Computed values

- WMoS₂Te₂, neutral point defect S_Te (next to 2 Mo and 1 W) in a sheet, 36-atom supercell, referenced to the pure elements: DFT-LDA (remark: doubtful: it includes the strain energy of another functional's geometry) formation energy E_f -1.89 eV
- Na₂InRhO₄ (space group P2/m, #10), point defect Pb_Na (site 1 of 2), site fraction 1/8: PBEsol+DMFT max. long-lived d moment (PM state) 0.824 μ_B, highest instantaneous on-site magnetic moment of the d electrons 1.191 μ_B
- PdAuSnSb (space group P3m1, #156): HSE06 hybrid DFT (remark: doubtful: it includes the strain energy of another functional's geometry) heat of formation -0.36 eV atom⁻¹
- TaRu₂Ge (space group I4/mmm, #139): PET-OMAD-S (machine-learned potential) average volume per atom 14.4 Å³/atom
- TiCoAl (space group P6₃/mmc, #194): r2SCAN meta-GGA DOS near E_F (about ±0.4 eV) 0.329 states/eV per atom
- Ga2V2O7 (space group C2/m), (010) surface, 12.8 Å film: HISS magnetic moment per atom 0.18 Bohr magnetons per atom
- PtCu₆ (space group R3̄m, #166), neutral point defect v_Pt, 28-site supercell: r2SCAN meta-GGA maximum host-atom displacement 0.209 Å
- TiCu₃Al₂ (space group P6₃/mmc, #194): PET-OMAD-S (machine-learned potential) heat of formation -0.28 eV atom⁻¹
- Sc₂S₃ (space group C2/c, #15), neutral point defect v_Sc (site 2 of 2), 30-site supercell: r2SCAN meta-GGA mean radial shift ⟨Δr⟩ of the defect's first neighbours (negative if inward) 0.043 Å, maximum host-atom displacement 0.104 Å
- Mo₂S₃Te (space group Pmc2₁, #26): r2SCAN+rVV10 heat of formation -0.86 eV atom⁻¹
- CaYSe₂F (space group P4/nmm, #129): DFT (PBEsol) DOS near E_F (about ±0.4 eV) 0.249 states/eV per atom
- Na2CN2 (space group C2/m), (010) surface, 19.8 Å film: HSE06 hybrid DFT γ_surf 0.29 J/m2
- Ba2AgB2S6 (space group C2/m): DFT (PBEsol) heat of formation -1.04 eV atom⁻¹
- Ca₃Ni₄Cu₄ (space group I4̄2m, #121), point defect Fe_Cu, site fraction 1/12: r2SCAN meta-GGA substitution energy 0.72 eV
- SrAu2SnSe4 (space group I222): r2SCAN meta-GGA heat of formation -0.77 eV atom⁻¹
- Ti₅Ge (space group Cmmm, #65): DFT (PBEsol) heat of formation -0.29 eV atom⁻¹
- Ta₂V₂CN₃ (space group P3m1, #156): HSE06 hybrid DFT (remark: doubtful: it includes the strain energy of another functional's geometry) heat of formation -0.58 eV atom⁻¹
- V₄InC₂Sb (space group P6̄m2, #187), point defect Hg_In, site fraction 1/4: PBEsol+DMFT max. long-lived d moment (PM state) 0.262 μ_B, highest instantaneous on-site magnetic moment of the d electrons 1.827 μ_B
- Sb₄Te₃ (space group R3̄m, #166), Sb-site vanadium (6-fold site), site fraction 1/16: PBEsol+DMFT max. long-lived d moment (PM state) 3.192 μ_B, highest instantaneous on-site magnetic moment of the d electrons 3.370 μ_B
- Hf₂TiN₃(100) surface (space group P2₁/m, #11), 5.4 Å thick film: PBEsol+DMFT max. long-lived d moment (PM state) 0.082 μ_B, highest instantaneous on-site magnetic moment of the d electrons 1.370 μ_B, m*/m_band 1.049
- TiS₃ (space group Cmcm, #63), 2D sheet, number of layers: 2: revTPSS ionization energy 5.29 eV
- ScRh₄Ga₃(101̄0) surface (space group R3̄m, #166), 5.0 Å thick film: HSE06 hybrid DFT DOS near E_F (about ±0.2 eV) 0.387 states/eV per atom
- Pt2NiAg (space group R-3m), (11-20) surface, 5.5 Å film: r2SCAN meta-GGA workfunction 4.68 eV
- Cu₂ZnGeS₂Se₂ (space group P1, #1): HSE06 hybrid DFT lattice constant a 5.456 Å, length of lattice vector b 5.445 Å, c lattice constant 6.701 Å, mass per unit volume 4.950 g/cm3, mean NN distance 2.312 Å, average nearest-neighbor distance around Se (CN = 4) 2.434 Å
- Cd₃Hg₃Zn₂Se₈ (space group Cmm2, #35), point defect Sb_Se (next to 2 Cd, 1 Hg and 1 Zn), site fraction 1/16: DFT (PBEsol) substitution energy 1.83 eV
- NiZn₂Al₆(101̄0) surface (space group P6̄2m, #189), 17.9 Å thick film: HSE12s (remark: doubtful: the k-mesh, or the interpolation on it, may be too coarse) DOS near E_F (about ±0.2 eV) 0.250 states/eV per atom
- TaNbCAs (space group P3̄m1, #164), point defect Sn_As, site fraction 1/8: DFT (PBEsol) DOS near E_F (about ±0.4 eV) 0.349 states/eV per atom
- V₆Ge₂P (space group P31m, #157), neutral point defect Va_Ge, 27-atom supercell, referenced to the pure elements: DFT (PBEsol) formation energy E_f 2.79 eV
- WTiO₄ (space group Pmc2₁, #26): r2SCAN meta-GGA lattice constant a 3.900 Å, length of lattice vector b 9.112 Å, c lattice constant 5.526 Å, mass per unit volume 5.001 g/cm3, mean NN distance 1.856 Å, minimum distance between any two atoms 1.770 Å
- Ti₆C₅(110) surface (space group C2/m, #12), 8.7 Å thick film: r2SCAN meta-GGA mean NN distance 2.026 Å, slab thickness d between the centres of the outermost atoms 7.791 Å, minimum distance between any two atoms 1.953 Å
- Zr₂TiS₆ (space group P3̄m1, #164): r2SCAN+D3(BJ) calculated largest eigenvalue gap in the neighborhood of the Fermi level 0.623 eV, calculated occupied-unoccupied gap 0.623 eV
- SnGe4C (space group I-4m2), (100) surface, 5.7 Å film, hydrogen-capped: r2SCAN+SOC ionization energy 3.98 eV